Task: estimate the r²SCAN+rVV10 result for SiH2(NHtBu)2 adsorbed on amorphous SiO2 with 4.1 OH per nm² (molecular adsorbate, areal density 0.69 nm⁻²) (remark: one small patch, and a learned potential made the glass; the surface is metastable, as it has a lower form).
Answer: energy cost of deforming the surface to its adsorbed geometry 0.16 eV, energy cost of distorting the adsorbate from its free geometry to its adsorbed geometry 0.15 eV, interaction energy (E_int) of the distorted fragments, adsorbate and surface -1.53 eV and E_ads,nl (nonlocal dispersion part of the adsorption energy) -0.63 eV

Task: estimate the r²SCAN+rVV10 result for H2S over fluorinated c-Y2O3(111) (bixbyite, 3.1 F_br per nm²) (molecular adsorbate, areal density 0.52 nm⁻²) (remark: at best metastable, as a reacted form is lower in r2SCAN+rVV10).
Answer: energy cost of deforming the surface to its adsorbed geometry 0.06 eV, energy cost of distorting the adsorbate from its free geometry to its adsorbed geometry 0.01 eV, interaction energy (E_int) of the distorted fragments, adsorbate and surface -0.76 eV, E_ads,nl (nonlocal dispersion part of the adsorption energy) -0.14 eV, change in zero-point energy upon adsorption 0.06 eV and top harmonic vibrational wavenumber of the adsorbate 2518 cm-1

Q: What does r²SCAN+rVV10 give for pyrrole adsorbed on bare α-Al2O3(0001) (molecular adsorbate, areal density 0.73 nm⁻²)?
A: The energy cost of deforming the surface to its adsorbed geometry is 0.53 eV, the energy cost of distorting the adsorbate from its free geometry to its adsorbed geometry is 0.11 eV, the interaction energy (E_int) of the distorted fragments, adsorbate and surface is -2.03 eV and the E_ads,nl (nonlocal dispersion part of the adsorption energy) is -0.35 eV.

Task: estimate the r²SCAN+rVV10 result for pyridine adsorbed on Si(100)-(2×1), with one OH and one H on each dimer, and every OH on the same side of the row (molecular adsorbate, areal density 0.85 nm⁻²).
Answer: energy cost of deforming the surface to its adsorbed geometry 0.19 eV, energy cost of distorting the adsorbate from its free geometry to its adsorbed geometry 0.01 eV, interaction energy (E_int) of the distorted fragments, adsorbate and surface -0.90 eV and E_ads,nl (nonlocal dispersion part of the adsorption energy) -0.24 eV

Task: estimate the r²SCAN+rVV10 result for Zr(NEtMe)4 adsorbed on TiN(111), with a full layer of NH in the places of the next N (molecular adsorbate, areal density 0.68 nm⁻²) (remark: an idealized termination).
Answer: energy cost of deforming the surface to its adsorbed geometry 0.03 eV, energy cost of distorting the adsorbate from its free geometry to its adsorbed geometry 0.10 eV, interaction energy (E_int) of the distorted fragments, adsorbate and surface -1.09 eV and E_ads,nl (nonlocal dispersion part of the adsorption energy) -0.81 eV

Task: estimate the r²SCAN+rVV10 result for RuCp2 adsorbed on Si0.5Ge0.5(100)-(2×1), with one Cl on each dimer atom (coverage 0.82 per nm², intact) (remark: the gap nearly closes, so it's sensitive to the cell and method; one random arrangement of the alloy).
Answer: energy cost of deforming the surface to its adsorbed geometry 0.00 eV, energy cost of distorting the adsorbate from its free geometry to its adsorbed geometry 0.01 eV, interaction energy (E_int) of the distorted fragments, adsorbate and surface -0.57 eV and E_ads,nl (nonlocal dispersion part of the adsorption energy) -0.38 eV

Q: What does r²SCAN+rVV10 give for CHF3 adsorbed on hydroxylated monoclinic HfO2(-111), with 2.3 terminal OH and 2.3 bridging OH per nm² (coverage 0.76 per nm², intact)?
A: The energy cost of deforming the surface to its adsorbed geometry is 0.04 eV, the energy cost of distorting the adsorbate from its free geometry to its adsorbed geometry is 0.05 eV, the interaction energy (E_int) of the distorted fragments, adsorbate and surface is -0.77 eV, the E_ads,nl (nonlocal dispersion part of the adsorption energy) is -0.23 eV, the change in zero-point energy upon adsorption is 0.03 eV and the top harmonic vibrational wavenumber of the adsorbate is 3140 cm-1.

Task: estimate the r²SCAN+rVV10 result for GaEt3 adsorbed on bare W(110) (molecular adsorbate, areal density 0.88 nm⁻²) (remark: at best metastable, as a reacted form is lower in r2SCAN+rVV10).
Answer: energy cost of deforming the surface to its adsorbed geometry 0.24 eV, energy cost of distorting the adsorbate from its free geometry to its adsorbed geometry 0.70 eV, interaction energy (E_int) of the distorted fragments, adsorbate and surface -3.45 eV and E_ads,nl (nonlocal dispersion part of the adsorption energy) -0.88 eV

Q: What does r²SCAN+rVV10 give for MgCp2 adsorbed on hydroxylated monoclinic ZrO2(-111), with 4.5 bridging OH per nm² (molecular adsorbate, areal density 0.75 nm⁻²) (remark: partly dissociated, with a bond stretched by over 18%; a bond of the surface opens)?
A: The energy cost of deforming the surface to its adsorbed geometry is 0.84 eV, the energy cost of distorting the adsorbate from its free geometry to its adsorbed geometry is 2.06 eV, the interaction energy (E_int) of the distorted fragments, adsorbate and surface is -4.57 eV and the E_ads,nl (nonlocal dispersion part of the adsorption energy) is -0.65 eV.

Q: What does r²SCAN+rVV10 give for the OH + bare rutile TiO2(110) system (molecular adsorbate, areal density 0.87 nm⁻²) (remark: a self-trapped state could be lower; the gap nearly closes, so it's sensitive to the cell and method; a bond of the surface opens)?
A: The energy cost of deforming the surface to its adsorbed geometry is 2.08 eV, the energy cost of distorting the adsorbate from its free geometry to its adsorbed geometry is 0.00 eV, the interaction energy (E_int) of the distorted fragments, adsorbate and surface is -3.43 eV, the E_ads,nl (nonlocal dispersion part of the adsorption energy) is -0.10 eV, the change in zero-point energy upon adsorption is 0.12 eV and the top harmonic vibrational wavenumber of the adsorbate is 3765 cm-1.

Task: estimate the r²SCAN+rVV10 result for adsorbed methanol on the bare (111) surface of rhodium (molecular adsorbate, areal density 1.01 nm⁻²).
Answer: energy cost of deforming the surface to its adsorbed geometry 0.03 eV, energy cost of distorting the adsorbate from its free geometry to its adsorbed geometry 0.02 eV, interaction energy (E_int) of the distorted fragments, adsorbate and surface -0.87 eV, E_ads,nl (nonlocal dispersion part of the adsorption energy) -0.25 eV, change in zero-point energy upon adsorption 0.04 eV and top harmonic vibrational wavenumber of the adsorbate 3676 cm-1

Q: What does r²SCAN+rVV10 give for HI on the bare ruthenium (0001) surface (molecular adsorbate, areal density 0.99 nm⁻²) (remark: at best metastable, as a reacted form is lower in r2SCAN+rVV10)?
A: The energy cost of deforming the surface to its adsorbed geometry is 0.05 eV, the energy cost of distorting the adsorbate from its free geometry to its adsorbed geometry is 0.01 eV, the interaction energy (E_int) of the distorted fragments, adsorbate and surface is -0.94 eV, the E_ads,nl (nonlocal dispersion part of the adsorption energy) is -0.29 eV, the change in zero-point energy upon adsorption is 0.02 eV and the top harmonic vibrational wavenumber of the adsorbate is 2017 cm-1.

Q: What does r²SCAN+rVV10 give for InMe3 adsorbed on hydroxylated wurtzite ZnO(10-10), with 3.0 terminal OH, 3.0 bridging OH and 3.0 H2O per nm² (molecular adsorbate, areal density 0.75 nm⁻²) (remark: a bond of the surface opens)?
A: The energy cost of deforming the surface to its adsorbed geometry is 0.45 eV, the energy cost of distorting the adsorbate from its free geometry to its adsorbed geometry is 0.14 eV, the interaction energy (E_int) of the distorted fragments, adsorbate and surface is -1.66 eV and the E_ads,nl (nonlocal dispersion part of the adsorption energy) is -0.37 eV.

Task: estimate the r²SCAN+rVV10 result for AlMe2Cl adsorbed on a free sheet of graphene (molecular adsorbate, areal density 0.77 nm⁻²).
Answer: energy cost of deforming the surface to its adsorbed geometry 0.00 eV, energy cost of distorting the adsorbate from its free geometry to its adsorbed geometry 0.03 eV, interaction energy (E_int) of the distorted fragments, adsorbate and surface -0.53 eV and E_ads,nl (nonlocal dispersion part of the adsorption energy) -0.29 eV

Task: estimate the r²SCAN+rVV10 result for AlCl3 adsorbed on AlN(10-10), with one OH on each top Al and one H on each top N (coverage 1.08 per nm², intact) (remark: the surface is metastable, as it has a lower form; a bond of the surface opens).
Answer: energy cost of deforming the surface to its adsorbed geometry 2.72 eV, energy cost of distorting the adsorbate from its free geometry to its adsorbed geometry 0.86 eV, interaction energy (E_int) of the distorted fragments, adsorbate and surface -5.87 eV, E_ads,nl (nonlocal dispersion part of the adsorption energy) -0.33 eV, change in zero-point energy upon adsorption 0.04 eV and top harmonic vibrational wavenumber of the adsorbate 999 cm-1

Q: What does r²SCAN+rVV10 give for AlMe2F adsorbed on bare Cu(111) (molecular adsorbate, areal density 1.14 nm⁻²)?
A: The energy cost of deforming the surface to its adsorbed geometry is 0.03 eV, the energy cost of distorting the adsorbate from its free geometry to its adsorbed geometry is 0.40 eV, the interaction energy (E_int) of the distorted fragments, adsorbate and surface is -1.48 eV and the E_ads,nl (nonlocal dispersion part of the adsorption energy) is -0.39 eV.

Task: estimate the r²SCAN+rVV10 result for the β-Si3N4(10-10) surface bearing 4.5 NH2 and 4.5 NH per nm², with adsorbed SiCl4 (molecular adsorbate, areal density 0.76 nm⁻²).
Answer: energy cost of deforming the surface to its adsorbed geometry 1.28 eV, energy cost of distorting the adsorbate from its free geometry to its adsorbed geometry 3.09 eV, interaction energy (E_int) of the distorted fragments, adsorbate and surface -5.21 eV, E_ads,nl (nonlocal dispersion part of the adsorption energy) -0.41 eV, change in zero-point energy upon adsorption 0.01 eV and top harmonic vibrational wavenumber of the adsorbate 494 cm-1